DFT results

[DFT (PBEsol)] α-cristobalite SiO2(101) with 2.4 OSiMe3 and 2.4 OH per nm², band of the Hf-Cl stretch of Cl bonded to Hf (2 modes per cell) at the reacting site after the step O-H* + HfCl4 → O-HfCl3* + HCl, 1.6 nm² cell (remark: not checked against measurements; one of several forms of this termination; the product may have lower forms; less sure, as it couples to atoms that were held; rough, from few k-points): infrared intensity (per cell, summed over both in-plane directions) = 150 km/mol